{"compound": "GaAs", "system": "Co in an interstitial position, charge state +1, 2 unpaired electrons, free-carrier scattering neglected, defect concentration 1 × 10²⁰ cm⁻³", "method": "HSE06 (partly with r2SCAN force constants) + T-matrix and Boltzmann transport", "remark": "the same calculation in r2SCAN missed its lab check on dopants that give free carriers; the defect's scattering is probably a little low; leaves out scattering by the defect's spin or reorientation", "lattice thermal conductivity reduction at 300 K [%]": 22, "300 K thermal resistivity rise due to defects [m K/kW]": 6.3}
{"compound": "monoclinic ZrO2", "space_group": "P21/c", "system": "interstitial Fe, charge +3, 3 unpaired electrons, no free-carrier scattering, 1e20 defects/cm³, averaged over directions", "method": "r2SCAN + T-matrix and Boltzmann transport", "remark": "this method missed its lab check on dopants that give free carriers; the defect's scattering is probably a little low; leaves out scattering by the defect's spin or reorientation; the host's anharmonic force constants fit less well than usual", "lattice thermal conductivity reduction at 300 K [%]": 19, "300 K thermal resistivity rise due to defects [m K/kW]": 22}
{"compound": "diamond cubic Si", "space_group": "Fd-3m", "system": "Ni on Si's site, charge -1, 1 unpaired electron, no free-carrier scattering, 1e20 defects/cm³", "method": "HSE06 (partly with r2SCAN force constants) + T-matrix and Boltzmann transport", "remark": "the same calculation in r2SCAN missed its lab check on dopants that give free carriers; leaves out scattering by the defect's spin or reorientation; rough, as its electronic state depends on the k-points", "lattice thermal conductivity reduction at 300 K [%]": 80, "300 K thermal resistivity rise due to defects [m K/kW]": 23}
{"compound": "bixbyite In2O3", "system": "Mn-on-In substitution, C2 In site, charge state +1, 3 unpaired electrons, phonon scattering by free carriers neglected, 1e20 cm⁻³ defects", "method": "HSE06 (partly with r2SCAN force constants) + T-matrix and Boltzmann transport", "remark": "the same calculation in r2SCAN missed its lab check on dopants that give free carriers; the defect's scattering is probably a little low; leaves out scattering by the defect's spin or reorientation", "lattice thermal conductivity reduction at 300 K [%]": 7.2, "300 K thermal resistivity rise due to defects [m K/kW]": 6.1}
{"compound": "4H-SiC", "system": "N in an interstitial position, 4H, q = -1, n_def = 1×10²⁰ cm⁻³, without phonon-carrier scattering, isotropic average", "method": "r2SCAN + T-matrix and Boltzmann transport", "remark": "this method missed its lab check on dopants that give free carriers; the defect's scattering is probably a little low", "lattice thermal conductivity reduction at 300 K [%]": 56, "300 K thermal resistivity rise due to defects [m K/kW]": 3.0}
{"compound": "beta-Ga2O3", "system": "Si in an interstitial position, +4 charge state, 1 × 10²⁰ defects per cm³, excluding scattering by free carriers, isotropic average", "method": "HSE06 (partly with r2SCAN force constants) + T-matrix and Boltzmann transport", "remark": "the same calculation in r2SCAN missed its lab check on dopants that give free carriers; the defect's scattering is probably a little low; probably a little high, from the phonon mesh; rough, as a distortion around the defect is nearly unstable", "lattice thermal conductivity reduction at 300 K [%]": 49, "300 K thermal resistivity rise due to defects [m K/kW]": 59}
{"compound": "MgO", "system": "Cu in an interstitial position, q = +2, 1 unpaired spin, defect density 1e20 cm⁻³, without phonon-carrier scattering", "method": "PBEsol (partly with r2SCAN force constants) + T-matrix and Boltzmann transport", "remark": "the same calculation in r2SCAN missed its lab check on dopants that give free carriers; the defect's scattering is probably a little low; leaves out scattering by the defect's spin or reorientation; may not be converged in the phonon mesh; rough, as an atom is too loosely held to be harmonic; sensitive to a small gap between the defect's levels", "lattice thermal conductivity reduction at 300 K [%]": 45, "300 K thermal resistivity rise due to defects [m K/kW]": 15}
{"compound": "ZnTe", "space_group": "F-43m", "system": "Sn on Te's site, charge -2, no free-carrier scattering, 1e20 defects/cm³", "method": "PBEsol (partly with r2SCAN force constants) + T-matrix and Boltzmann transport", "remark": "the same calculation in r2SCAN missed its lab check on dopants that give free carriers; the defect's scattering is probably a little low; the change in the bonds probably reaches beyond the atoms calculated", "lattice thermal conductivity reduction at 300 K [%]": 31, "300 K thermal resistivity rise due to defects [m K/kW]": 21}
{"compound": "rutile SnO2", "system": "Cu-on-Sn substitution, q = -1, S = 2/2, n_def = 1×10²⁰ cm⁻³, without phonon–carrier scattering, orientational average", "method": "HSE06 (partly with r2SCAN force constants) + T-matrix and Boltzmann transport", "remark": "the same calculation in r2SCAN missed its lab check on dopants that give free carriers; the defect's scattering is probably a little low; leaves out scattering by the defect's spin or reorientation", "lattice thermal conductivity reduction at 300 K [%]": 13, "300 K thermal resistivity rise due to defects [m K/kW]": 3.1}
{"compound": "InP", "system": "Sr-on-In substitution, 1E20 defects/cc, defect charge -1, free-carrier scattering off", "method": "PBEsol (partly with r2SCAN force constants) + T-matrix and Boltzmann transport", "remark": "the same calculation in r2SCAN missed its lab check on dopants that give free carriers; the defect's scattering is probably a little low", "lattice thermal conductivity reduction at 300 K [%]": 67, "300 K thermal resistivity rise due to defects [m K/kW]": 39}
{"compound": "wurtzite BeO", "system": "B in an interstitial position, +3 charge state, 1 × 10²⁰ defects per cm³, excluding scattering by free carriers, isotropic average", "method": "HSE06 (partly with r2SCAN force constants) + T-matrix and Boltzmann transport", "remark": "the same calculation in r2SCAN missed its lab check on dopants that give free carriers; the defect's scattering is probably a little low", "lattice thermal conductivity reduction at 300 K [%]": 59, "300 K thermal resistivity rise due to defects [m K/kW]": 3.8}
{"compound": "monoclinic HfO2", "space_group": "P21/c", "system": "P on O's site, threefold O site, charge -1, P relaxed off the site, no free-carrier scattering, 1e20 defects/cm³, averaged over directions", "method": "r2SCAN + T-matrix and Boltzmann transport", "remark": "this method missed its lab check on dopants that give free carriers; the defect's scattering is probably a little low; the host's anharmonic force constants fit less well than usual", "lattice thermal conductivity reduction at 300 K [%]": 23, "300 K thermal resistivity rise due to defects [m K/kW]": 23}
{"compound": "wurtzite GaN", "space_group": "P63mc", "system": "Pd on Ga's site, neutral, 3 unpaired electrons, 1e20 defects/cm³, averaged over directions", "method": "PBEsol (partly with r2SCAN force constants) + T-matrix and Boltzmann transport", "remark": "the same calculation in r2SCAN missed its lab check; leaves out scattering by the defect's spin or reorientation", "lattice thermal conductivity reduction at 300 K [%]": 48, "300 K thermal resistivity rise due to defects [m K/kW]": 4.2}
{"compound": "corundum (Al2O3)", "system": "Mn in an interstitial position, q = +3, S = 2/2, n_def = 1×10²⁰ cm⁻³, without phonon–carrier scattering, orientational average", "method": "PBEsol (partly with r2SCAN force constants) + T-matrix and Boltzmann transport", "remark": "the same calculation in r2SCAN missed its lab check on dopants that give free carriers; the defect's scattering is probably a little low; leaves out scattering by the defect's spin or reorientation", "lattice thermal conductivity reduction at 300 K [%]": 27, "300 K thermal resistivity rise due to defects [m K/kW]": 10}
{"compound": "ZnSe", "system": "Ge-on-Zn substitution, 1E20 defects/cc, defect charge +2, free-carrier scattering off", "method": "r2SCAN + T-matrix and Boltzmann transport", "remark": "this method missed its lab check on dopants that give free carriers; the defect's scattering is probably a little low; the change in the bonds probably reaches beyond the atoms calculated", "lattice thermal conductivity reduction at 300 K [%]": 20, "300 K thermal resistivity rise due to defects [m K/kW]": 13}
{"compound": "AlSb", "space_group": "F-43m", "system": "Ge on Al's site, charge -1, Ge relaxed off the site, like an interstitial beside a vacancy, no free-carrier scattering, 1e20 defects/cm³", "method": "r2SCAN + T-matrix and Boltzmann transport", "remark": "this method missed its lab check on dopants that give free carriers; the defect's scattering is probably a little low", "lattice thermal conductivity reduction at 300 K [%]": 71, "300 K thermal resistivity rise due to defects [m K/kW]": 39}
{"compound": "c-BAs", "system": "Y-on-B substitution, q = +2, Y relaxed off-site, no electron–phonon scattering, defect density 1e20 cm⁻³", "method": "HSE06 (partly with r2SCAN force constants) + T-matrix and Boltzmann transport", "remark": "the same calculation in r2SCAN missed its lab check on dopants that give free carriers; rough, as its electronic state depends on the k-points; the force constants are rough", "lattice thermal conductivity reduction at 300 K [%]": 95, "300 K thermal resistivity rise due to defects [m K/kW]": 11}
{"compound": "AlN", "system": "As-on-Al substitution, q = -1, spin 1/2, defects at 1×10²⁶ m⁻³, phonon-electron scattering omitted, mean over crystal directions", "method": "PBEsol (partly with r2SCAN force constants) + T-matrix and Boltzmann transport", "remark": "the same calculation in r2SCAN missed its lab check on dopants that give free carriers; the defect's scattering is probably a little low; leaves out scattering by the defect's spin or reorientation; from a small supercell, whose images affect the defect strongly", "lattice thermal conductivity reduction at 300 K [%]": 70, "300 K thermal resistivity rise due to defects [m K/kW]": 7.5}